Task: estimate the DD-PBE0 result for interstitial H in amorphous In2O3 (in cells of 150 atoms) (150-atom sample no. 3) (remark: a learned potential made the glass; the activation energy is too high, to judge by measurements on In-Ga-Zn oxides).
Answer: migration energy for long-range transport measured from the global-minimum site, charge state +1 1.26 eV